Crystal  Space group  Case  Method  Result
In₄Au₃AgN₄I₄  #5  -  PBE+D3(BJ)  AgInNI–AuInNI mixing energy (I212121 endmembers as reference) -3.338 meV/atom
TiZr₂HfN₄  #123  W substitutional on Zr (WZr), 12.5% W  RPBE  electronic density of states near the Fermi level (within about 0.4 eV) 0.379 states/eV per atom